Task: estimate the LAK on r²SCAN geometries result for an O atom (bonded to 1 In and 2 Zn; 2.98 Å from the defect) at an O vacancy (charge +2; the missing O was bonded to 2 In and 2 Zn; nearest metals In at 2.4 Å, In at 2.7 Å, Zn at 2.7 Å, Zn at 2.7 Å and Zn at 2.7 Å) in a-In-Zn-O (cation ratio In:Zn = 1:1) (remark: such values missed their lab check; a learned potential made the glass).
Answer: ¹⁷O quadrupolar coupling constant C_Q -3.70 MHz